DFT results

| Compound | Symmetry | Case | Method | Remark | Result |
|---|---|---|---|---|---|
| Sn₃Pt₂Te₁₀ | P3̄m1 | - | HSE06+D3(BJ) | - | density of states within about 0.4 eV of the Fermi level 0.259 states/eV per atom |
| CrRu₂MgZn | Pmmn | - | DFT-PBEsol | - | density of states within about 0.4 eV of the Fermi level 0.787 states/eV per atom |
| W2MoAl7Co | Cm | - | DFT-r2SCAN | - | density of states within about 0.4 eV of the Fermi level 0.520 states/eV per atom; shear modulus (Hill average) 82.90 GPa; Young's modulus (Hill average) 213.8 GPa; Poisson's ratio (Hill average) 0.289; longitudinal speed of sound in a polycrystal 6.133 km/s; transverse speed of sound in a polycrystal 3.338 km/s |
| Mo5Ge3 | I4/mcm | -2.25% uniaxial strain along [110], other dimensions held | DFT-r2SCAN | - | density of states within about 0.4 eV of the Fermi level 0.627 states/eV per atom; energy relative to the unstrained cell 10.22 meV/atom; uniaxial stress, positive in tension -9.999 GPa |
| ordered Ba₀.₅Sr₀.₅CuSi | P6̄m2 | - | DFT-PBEsol | - | density of states within about 0.4 eV of the Fermi level 0.633 states/eV per atom |
| NbCo₆Ti₅ | Cmmm | under 4 GPa pressure | DFT-PBEsol | doubtful: the average over energy may be far from the value at the Fermi level itself, and can even change the other way | density of states within about 0.4 eV of the Fermi level 1.159 states/eV per atom |
| molybdenum(IV) chloride | Cmmm | - | DFT (LDA) | - | density of states within about 0.4 eV of the Fermi level 0.708 states/eV per atom; largest spin moment on one atom 0.642 μB |
| PtPdIr₆Si₄ | Pm | - | r2SCAN+rVV10 | - | density of states within about 0.4 eV of the Fermi level 0.470 states/eV per atom |